DFT results

formula	space group	theory	bulk modulus [GPa]
AuLiS2	No. 58	PBEsol	43